Computed values

| crystal | symmetry | method | permittivity at 633 nm (ε1) | permittivity at 633 nm (ε2) |
|---|---|---|---|---|
| Ba<sub>2</sub>Pt<sub>4</sub>CuGa<sub>3</sub> | P-4m2 | DFT (r2SCAN) | -4.1 | 15 |
| La<sub>3</sub>GeN | P4/mbm | r2SCAN+rVV10 | 5.4 | 13 |
| TaNb<sub>2</sub>Rh<sub>3</sub> | P4/mmm | DFT (r2SCAN) | 4.3 | 34 |
| Fr<sub>2</sub>Hg<sub>3</sub>Po<sub>2</sub> | C2/m | r2SCAN+rVV10 | 6.6 | 8.5 |
| SrRhZn<sub>2</sub>Ga | P4/mmm | DFT (r2SCAN) | 9.5 | 12 |
| YPdZnIn | F-43m | DFT (r2SCAN) | -13 | 15 |
| SrRh<sub>2</sub>Al<sub>10</sub> | Cmcm | DFT (r2SCAN) | 1.6 | 37 |
| LaPt<sub>3</sub> | R-3m | DFT (r2SCAN) | -2.2 | 26 |
| Ca2Rh3GaSi4 | P-4m2 | DFT (r2SCAN) | -8.7 | 11 |
| Sr<sub>2</sub>PtSb<sub>2</sub> | C2/m | r2SCAN+rVV10 | 6.4 | 9.9 |
| YCuGa4 | Cmcm | DFT (r2SCAN) | -9.5 | 30 |
| CuAuGa<sub>4</sub> | P4/mmm | DFT (r2SCAN) | -8.4 | 26 |